First-principles data

| compound | symmetry | functional | formation energy per atom [eV per atom] |
|---|---|---|---|
| TiPd4Zn3 | I4/mmm, no. 139 | r2SCAN meta-GGA | -0.6 |
| LaAuSe | P6_3/mmc, no. 194 | r2SCAN+rVV10 | -1.5 |
| TlCoRhO4 | P2_1/m, no. 11 | r2SCAN meta-GGA | -1.0 |
| BaLaPd4GeSi3 | P4/nmm, no. 129 | DFT (PBEsol) | -0.8 |
| L21 Fe2TiSn | - | r2SCAN+rVV10 | -0.1 |
| Ac2HfO5 | Pnma, no. 62 | r2SCAN meta-GGA | -3.7 |
| WNiB | C2/m | r2SCAN meta-GGA | -0.4 |
| LiMg2AlTe4 | I-42m | r2SCAN meta-GGA | -1.0 |
| Bi3Ge5BTeO18 | P1, no. 1 | r2SCANh | -1.6 |
| YSc3S6 | Ia-3, no. 206 | r2SCAN meta-GGA | -2.2 |
| wurtzite BeSe | P63mc | r2SCAN+rVV10 | -0.9 |
| MgHfN2 | P-6, no. 174 | r2SCAN meta-GGA | -1.4 |